{"compound": "VSiB", "space_group": "Cmcm", "method": "PBE", "crystallographic density D_x [g/cc]": 4.92, "E_coh [eV atom⁻¹]": 5.98, "density of states at the Fermi energy [per eV per atom]": 0.22}
{"compound": "EuLu3Al4", "space_group": "I4/mmm", "method": "r2SCAN", "max. atomic moment [μ_B]": 6.83, "spontaneous magnetization [T]": 0.00, "Fermi-level spin polarization magnitude [%]": 0.0, "energy of the lowest non-ferromagnetic order relative to the ferromagnetic state [meV per magnetic atom]": -30}
{"compound": "ScCuSi2", "space_group": "P4/nmm", "method": "r2SCAN", "modulus of elasticity in shear [GPa]": 67, "Young's modulus E [GPa]": 164}
{"compound": "TiBe2C2", "space_group": "I4/mmm", "method": "r2SCAN", "crystallographic density D_x [g/cc]": 4.01, "E_hull (compound itself excluded from the hull) [meV atom⁻¹]": 454, "E_coh [eV atom⁻¹]": 5.61, "density of states at the Fermi energy [per eV per atom]": 0.21}
{"compound": "PaO2I", "space_group": "P-3m1", "method": "r2SCAN+rVV10", "magnetic moment [μ_B/atom]": 0.00}
{"compound": "BaCr2Sb2", "space_group": "I4/mmm", "method": "r2SCAN+rVV10", "cell volume per atom [Å3/atom]": 26.6}
{"compound": "WMoO3", "space_group": "R3c", "method": "r2SCAN+U", "magnetic moment [μ_B/atom]": 0.00}
{"compound": "K2OsTaO6", "space_group": "Imma", "method": "r2SCAN+rVV10", "crystallographic density D_x [g/cc]": 6.34, "E_coh [eV atom⁻¹]": 5.76}
{"compound": "CdXe2Br2", "space_group": "P-3m1", "method": "r2SCAN+D4", "crystallographic density D_x [g/cc]": 4.47, "E_hull (compound itself excluded from the hull) [meV atom⁻¹]": 17}
{"compound": "LiLu2NbO6", "space_group": "R3", "method": "r2SCANh", "cell volume per atom [Å3/atom]": 12.5}
{"compound": "LiTa2O5(OH)", "space_group": "Pmn21", "method": "r2SCAN+rVV10", "theoretical E_g (direct) [eV]": 3.73}
{"compound": "Li4CoMn3O8", "space_group": "C2/m", "method": "r2SCAN+U", "remark": "the magnetic order is undecided", "magnetic moment [μ_B/atom]": 0.50}
{"compound": "WNiIr2", "space_group": "P4/mmm", "method": "r2SCAN", "cell volume per atom [Å3/atom]": 13.7}
{"compound": "Rb3V2Cl7", "space_group": "Cmmm", "method": "r2SCAN+rVV10", "max. atomic moment [μ_B]": 2.32, "spontaneous magnetization [T]": 0.00, "energy of the lowest non-ferromagnetic order relative to the ferromagnetic state [meV per magnetic atom]": -219}
{"compound": "tin diiodide", "space_group": "Pnma", "method": "r2SCAN+rVV10", "crystallographic density D_x [g/cc]": 5.18, "E_hull (compound itself excluded from the hull) [meV atom⁻¹]": 17, "E_coh [eV atom⁻¹]": 2.63, "observed": "SnI2 (C2/m): density = 5.3 g/cm³, cohesive energy = 2.43 eV per atom (298 K)"}
{"compound": "CuAu3S2", "space_group": "P-1", "method": "r2SCAN", "optical permittivity ε_opt": 8.04, "lowest zone-center optical phonon frequency [cm⁻¹]": 20, "highest zone-centre phonon wavenumber with the longitudinal-optical (LO) correction [cm⁻¹]": 409}